DFT results

According to r²SCAN, an O atom (bonded to 1 Ga and 2 Zn; 3.44 Å from the defect) at an O vacancy holding two H (charge 0; as two H on metals; the missing O was bonded to 1 Ga and 2 Zn; nearest metals Zn at 1.5 Å, Zn at 2.7 Å, Zn at 2.8 Å, Zn at 3.5 Å and Ga at 3.5 Å) in amorphous-phase InGaZnO4 (remark: such values missed their lab check; a learned potential made the glass; the structure isn't a minimum in HSE06; includes a lasting rearrangement of the glass) has a ¹⁷O QCC (C_Q) of 4.34 MHz and a quadrupolar asymmetry of 0.34.
According to r²SCAN+rVV10//rev-vdW-DF2, gaseous ZnCl2 in the saturated vapor over solid ZnCl2 (framework structure, space group I-42d, 2 formula units per primitive cell) (remark: the same calculation in rev-vdW-DF2 missed its lab check on differences between like compounds; melting and decomposition are ignored) has a mole fraction in the saturated vapor at a total pressure of 1 Torr of 0.98.
At the r²SCAN on r²SCAN+rVV10 geometries level, an O atom (in H3O3Si; bonded to 2 O) of the adsorbed product of the step O-SiH3* + O3 → O-SiH2(OOOH)* (earlier: SiH3(NiPr2) binds at O-H and loses NiPr2 as HNiPr2) on hydroxylated α-cristobalite SiO2(101) (single silanols, 4.9 OH/nm²) (coverage 0.61 per nm²) (remark: the product may have lower forms) shows an atoms-in-molecules (AIM) charge on O in the ground state of -0.04 e.
According to r²SCAN+rVV10, an inhibitor layer of pinacolborane (bound by HBpin → BC6H12O2* + ½ H2) on clean ruthenium (0001) surface (1.57 nm² cell) (remark: this method missed its lab check on layers' densities and losses) has a saturation coverage, until sites run out or further molecules gain over 1.6 eV less than the first of 2.5 molecules per nm².
According to RPBE//rev-vdW-DF2, the reaction Al(CH3CH(CH2)CH3)(Me-amd)* → Al(Me-amd)* + CH3CH(CH2)CH3* on Al/Rh-terminated RhAl(110) (Me-amd: N,N'-dimethylacetamidinate) (remark: this method puts whole depositions too far uphill) has a reaction energy E_rxn, non-interacting separate adsorbates of -0.30 eV.
At the rev-vdW-DF2 level, the elementary step acac* + HCOOH* -> Hacac* + HCOO* on the Ir(111) surface (Hacac: acetylacetone (enol), acac: acetylacetonate) (remark: not checked against measurements) shows a reaction energy E_rxn, non-interacting separate adsorbates of -0.51 eV.
According to HSE06-D3(BJ)//r²SCAN+rVV10, the reaction PH3 → PH2* + H* (with the H going to the surface's N, opening one of the surface's Si-N bonds) on amorphous Si3N4 surface with 4.3 NH2 nm⁻² and 4.3 NH nm⁻² (1.16 nm² cell) (remark: not checked against measurements; its edge-sharing tetrahedra may be unusually reactive; one patch of a glass that a learned potential made; the slab has a lower form) has a reaction energy from the separated reactants to the adsorbed products, with the surface annealed of -0.13 eV.
According to LAK + Boltzmann transport with a constant mean free path, LiMo6S8 (space group R-3) (r2SCAN structure) (remark: the same calculation in r2SCAN missed its lab check) has a Hall carrier density at 295 K from the absolute value of the average Hall coefficient of 5.98 ×10²² cm⁻³ and a μH/λ at 295 K (mean free path λ in nm) of 0.315 cm²/Vs.